Q: What does PBEsol+DMFT give for Sc_Nb in NbVGe2Sb2 in P4mm (1/4 substitution)?
A: The largest lasting moment of a d shell in the paramagnet is 0.243 μB and the largest instantaneous moment of a d shell is 1.901 μB.

Task: estimate the DFT (PBEsol) result for the (100) surface of CaCoNiGe2 in I-4m2 (5.9 Å film).
Answer: net moment 0.01 μB per atom

Task: estimate the PET-MAD-S 1.6 (machine-learned potential) result for RhPd2In6 in P-3m1 (remark: without LO-TO splitting).
Answer: top optical phonon 169 cm⁻¹

Q: What does HSE06 hybrid DFT give for V_Se^{0} (site 2 of 5) in W3MoSe5Te3 in P1 (24-atom supercell, elemental reference states) (remark: doubtful: it includes the strain energy of another functional's geometry)?
A: The defect formation energy is 3.38 eV.

Task: estimate the DFT (PBEsol) result for V_Cd^{0} in CsGdCdSe3 in Cmcm (36-atom supercell, elemental reference states).
Answer: defect formation energy 3.07 eV

Task: estimate the N12 result for CdHg3Te4 in Pmn21 (remark: doubtful: it includes the strain energy of another functional's geometry).
Answer: energy of formation -0.20 eV per atom

Task: estimate the PET-MAD-S 1.6 (machine-learned potential) result for I_Te in AuSbTe2 in Cmmm (1/16 substitution).
Answer: substitution energy 0.37 eV

Task: estimate the r2SCAN+D3(BJ)-ATM result for V_Zn^{0} (site 4 of 6) in Mg3Zn8Ga in Cm (36-atom supercell).
Answer: density of states within about 0.4 eV of the Fermi level 0.275 states/eV per atom

Q: What does MACE-MPA-0 (machine-learned potential) give for the FeSi2 (110) surface in P4/mmm (5.7 Å thick film)?
A: The surface energy is 1.63 J/m².

Task: estimate the DFT (PBEsol) result for KHgTlTe in F-43m.
Answer: energy of formation -0.44 eV per atom

Task: estimate the MS1 result for Pb_Sb (8-fold site) in YbMnSb2 in P4/nmm (1/16 substitution) (remark: doubtful: it includes the strain energy of another functional's geometry).
Answer: substitution energy 0.51 eV

Task: estimate the r2SCAN meta-GGA result for a slab model of the (001) surface of ThC (thickness ~8 Å, Y replacing the outermost Th atoms).
Answer: density of states within about 0.2 eV of the Fermi level 0.820 states/eV per atom